Simulation summary

chalcopyrite ZnSiAs2, (1 1 0)-oriented surface
functional: band alignment (HSE06, as a correction to r²SCAN+rVV10)
lower of the electron and hole barriers from rutile TiO2 at the HSE06 level: -2.95 eV
HSE06 valence band offset Ev(rutile TiO2) − Ev(material): -2.95 eV
ΔEc vs rutile TiO2 (HSE06, most stable face): 1.26 eV

monoclinic MoGeAs [C2/m]
functional: r2SCAN meta-GGA
atomic volume: 16.9 Å³ per atom